Computed values

* Mo2 Ni11 Pd1 Zn2 in I4/mmm, no. 139: PET-OMat-S (machine-learned potential) v$_{t}$ (polycrystal) 3.017 km s⁻¹, Debye temperature from elastic constants 439.8 K
* SrPd2As2P2 in Immm: DFT-PBEsol v$_{t}$ (polycrystal) 1.951 km s⁻¹, Debye temperature from elastic constants 238.6 K
* Be1 S3 Se1 Zn3 in R3m, no. 160: PET-MAD-S 1.6 (machine-learned potential) v$_{t}$ (polycrystal) 3.107 km s⁻¹, Debye temperature from elastic constants 386.4 K
* Pb3 S1 Se2 in Cmcm, no. 63: DFT-PBEsol v$_{t}$ (polycrystal) 1.718 km s⁻¹, Debye temperature from elastic constants 188.8 K
* ordered Mg$_{1.5}$Cd$_{0.5}$Ge in Pn$\bar{3}$m, no. 224: PET-OMat-S (machine-learned potential) v$_{t}$ (polycrystal) 2.494 km s⁻¹, Debye temperature from elastic constants 292.1 K
* ordered Sn$_{0.25}$Si$_{0.5}$Ge$_{0.25}$Se$_{2}$ in C2, no. 5: MACE-MPA-0 (machine-learned potential) v$_{t}$ (polycrystal) 1.635 km s⁻¹, Debye temperature from elastic constants 175.1 K
* ZnAlGaSeTe3 in P1: DFT (r2SCAN) v$_{t}$ (polycrystal) 2.124 km s⁻¹, Debye temperature from elastic constants 228.1 K
* N4 P1 Sc4 Ta1 in Immm, no. 71: MACE-MPA-0 (machine-learned potential) v$_{t}$ (polycrystal) 4.667 km s⁻¹, Debye temperature from elastic constants 663.6 K
* Al2 Co6 Mg3 Si1 in Immm, no. 71: SevenNet-l3i5 (machine-learned potential) v$_{t}$ (polycrystal) 3.277 km s⁻¹, Debye temperature from elastic constants 475.2 K
* Pb1 Se2 Zn1 in P4/mmm, no. 123: DFT (r2SCAN) v$_{t}$ (polycrystal) 1.986 km s⁻¹, Debye temperature from elastic constants 226.8 K
* Ag1 Ca4 Cu1 P4 Pd2 in Imm2, no. 44: PET-OMat-S (machine-learned potential) v$_{t}$ (polycrystal) 2.685 km s⁻¹, Debye temperature from elastic constants 328.2 K
* As1 Bi1 La4 Sb1 Te1 in P$\bar{1}$, no. 2: PET-OMat-S (machine-learned potential) v$_{t}$ (polycrystal) 2.070 km s⁻¹, Debye temperature from elastic constants 212.0 K
* Ag2 Al6 Co1 Ni3 in I4mm, no. 107: MACE-MPA-0 (machine-learned potential) v$_{t}$ (polycrystal) 2.813 km s⁻¹, Debye temperature from elastic constants 395.9 K
* Ir1 Lu6 O12 in R$\bar{3}$, no. 148: DFT-PBEsol v$_{t}$ (polycrystal) 2.668 km s⁻¹, Debye temperature from elastic constants 382.0 K
* Ge5 Nb2 Si1 W1 in C2, no. 5: DFT (r2SCAN) v$_{t}$ (polycrystal) 3.754 km s⁻¹, Debye temperature from elastic constants 494.9 K
* Al1 Ga2 Mg2 S6 Se2 V1 in Cm, no. 8: MACE-MPA-0 (machine-learned potential) v$_{t}$ (polycrystal) 2.442 km s⁻¹, Debye temperature from elastic constants 282.6 K
* ordered Ca$_{2}$Mg$_{0.5}$Cd$_{0.5}$PAs in Cm, no. 8: PET-MAD-S 1.6 (machine-learned potential) v$_{t}$ (polycrystal) 3.107 km s⁻¹, Debye temperature from elastic constants 352.6 K
* Co3 Rh2 in I4/mmm, no. 139: DFT-PBEsol v$_{t}$ (polycrystal) 3.459 km s⁻¹, Debye temperature from elastic constants 504.3 K
* Br2 Cl3 Cs2 In1 in Fmm2, no. 42: DFT-PBEsol v$_{t}$ (polycrystal) 0.980 km s⁻¹, Debye temperature from elastic constants 98.04 K
* Mg2Hg4Se5S in P1: DFT-PBEsol v$_{t}$ (polycrystal) 1.480 km s⁻¹, Debye temperature from elastic constants 165.1 K
* Si3CN4 in Pm: PET-MAD-S 1.6 (machine-learned potential) v$_{t}$ (polycrystal) 5.931 km s⁻¹, Debye temperature from elastic constants 887.9 K
* ordered Cd$_{0.2}$Zn$_{0.8}$S in Imm2, no. 44: DFT-PBEsol v$_{t}$ (polycrystal) 2.621 km s⁻¹, Debye temperature from elastic constants 321.0 K
* Cu2 Hf1 S1 Se2 in P2$_{1}$/m, no. 11: PET-MAD-S 1.6 (machine-learned potential) v$_{t}$ (polycrystal) 1.969 km s⁻¹, Debye temperature from elastic constants 239.8 K
* Cd1 Pb3 S1 Se3 in Cm, no. 8: DFT-PBEsol v$_{t}$ (polycrystal) 1.729 km s⁻¹, Debye temperature from elastic constants 194.2 K